DFT results

intermetallic BaCu$_2$Al$_3$ [P6/mmm] by DFT (PBEsol) -> density of states within about 0.4 eV of the Fermi energy 0.384 states/eV per atom
Ca2Cu3InGa4 [P-4m2], Ge substituting for In, 1 in 4 by HSE06 hybrid DFT -> density of states within about 0.4 eV of the Fermi energy 0.315 states/eV per atom